Y2Au on c-BN(110)
functional: r2SCAN with HSE06 band edges
remark: this method failed its lab check
Schottky barrier Φ_n: 2.76 eV
Schottky barrier Φ_p: 3.03 eV

Ta5Si3 on Si(001), with segregated Cl
functional: r2SCAN with HSE06 band edges
remark: this method failed its lab check
Schottky barrier Φ_n: 0.56 eV
Schottky barrier Φ_p: 0.56 eV